Calculated properties

Formula & Space group & Case & Method & Result \\
\hline
ordered Mg$_{0.5}$Zn$_{0.5}$S$_{0.75}$Se$_{0.25}$ & P4/mmm, #123 & - & rMS-RPBEl & ΔE$_f$ -0.83 eV atom⁻¹ \\
AgRh$_5$Se$_8$ & I$\bar{4}$m2, #119 & v$_{\mathrm{Rh}}$[0] defect (6-fold site), 28-atom cell & r²SCAN+SOC & N(E) within ~0.4 eV of E$_F$ 0.522 states/eV per atom \\